Compound & Symmetry & Theory & Result \\
\hline
Hf2ON2 & P1 & r2SCAN & electron effective mass at 21° from [10−1] 0.58 m_0; electron effective mass at 18° from the b axis 0.69 m_0; electron effective mass along a direction 20° from the reciprocal axis c* 0.74 m_0 \\
Ni4GaAl3 & R3 & r2SCAN & worst-axis ρ0λ 23.1 ×10⁻¹⁶ Ω m² \\
cesium hexanitrocobaltate(III) (Cs3Co(NO2)6) & Fm-3 & r2SCAN+U shifted to the HSE06 gap & photon energy hν at the 10 per micron onset of direct absorption 4.60 eV; coefficient of direct absorption for 589 nm light 0.00 per μm; ideal solar cell efficiency η (thickness L = 0.5 μm, direct absorption) 0.0 % \\
RbLiRuO4 & P63 & r2SCAN & E_f -1.49 eV atom⁻¹ \\